Calculated properties

cubic Li1 Mg1 Pd1 Sb1 [F-43m], (110) surface plane | r2SCAN+rVV10 | electron work function 2.7 eV